Computed values

Compound & Space group & Case & Functional & Remark & Result & measured \\
\hline
rhombohedral InNiF$_{6}$ & R-3 & - & r2SCAN & - & lattice parameter along the a axis 5.076 Å; lattice parameter c 13.74 Å; density ρ 4.673 g/cm^3; average nearest-neighbor distance 1.919 Å; shortest interatomic distance 1.896 Å & - \\
A15 Mo3Si & Pm-3n & - & HSE06 & - & calculated band gap 0.00 eV & band gap 0 eV (a metal, no gap) \\
hexagonal Sc$_{6}$FeSe$_{2}$ (10-10) & P-62m & slab thickness = 19.0 Å & HISS & - & work function φ 3.02 eV & - \\
clinopyroxene CaZnGe$_{2}$O$_{6}$ (001) & C2/c & slab thickness = 10.5 Å & r2SCAN+SOC & - & electron affinity 3.32 eV & - \\
rhombohedral CsLi$_{3}$TaNb$_{3}$S$_{12}$ & R-3 & - & HSE06 & - & density ρ 4.208 g/cm^3; average nearest-neighbor distance 2.486 Å; lattice parameter along the a axis 13.06 Å; lattice parameter c 7.999 Å; avg. distance from Ta to its 6 NNs 2.433 Å; avg. distance from Nb to its 6 NNs 2.438 Å & - \\
hexagonal NaBC & P-6m2 & - & HSE06 & - & calculated largest E$_{g}$ near the Fermi energy 0.931 eV; calculated gap between the highest occupied and lowest unoccupied levels 0.931 eV & - \\
rhombohedral MgSnBr$_{6}$ & R-3 & - & r2SCAN & - & m$_{e}$* 0.49 m_e & - \\
rhombohedral Zn$_{3}$InFeO$_{6}$ & R3m & neutral O-site vacancy (site 5 of 6), simulation box of 33 atoms & r2SCAN & not the ground state & near-Fermi-level density of states (DOS, window half-width ≈ 0.4 eV) 0.176 states/eV per atom; spin polarisation of the electronic states near the Fermi level 42.12 %; net magnetic moment of the simulation cell (spin only) 14.5 μB; max. atomic spin moment m$_{s}$ 4.063 μB & - \\
monoclinic SiSe$_{2}$ & P2$_{1}$/c & Cr substituting for Si (site 1 of 2), 1 of 8 replaced & DD-PBE0 & - & calculated largest E$_{g}$ near the Fermi energy 1.661 eV; calculated gap between the highest occupied and lowest unoccupied levels 1.661 eV; net magnetic moment of the simulation cell (spin only) 2 μB; max. atomic spin moment m$_{s}$ 2.340 μB & undoped SiSe2 (phase not stated): band gap 2.4 eV \\
monoclinic Ba$_{2}$CoSi$_{2}$O$_{7}$ & - & - & r2SCAN & - & max. atomic spin moment m$_{s}$ 2.549 μB & - \\
beta-MoB & Cmcm & - & LDA (VWN) & - & near-Fermi-level density of states (DOS, window half-width ≈ 0.4 eV) 0.443 states/eV per atom & - \\
HfZrTiPd4As4 & P1 & neutral Zr interstitial, 33-atom cell, from the pure elements & HSE06 & doubtful: it includes the strain energy of another functional's geometry & defect formation enthalpy ΔH$_{f}$ -1.73 eV & - \\